Calculated properties

C5H4 (P21/m), scheme: MBD, parts: chains / HSE06+TS (on r2SCAN+rVV10's structures) / HSE06+TS chain binding energy 484 meV/Å
AsSe₂ (P2₁), scheme: MBD, parts: chains / HSE06+TS (on r2SCAN+rVV10's structures) / HSE06+TS chain binding energy 178 meV/Å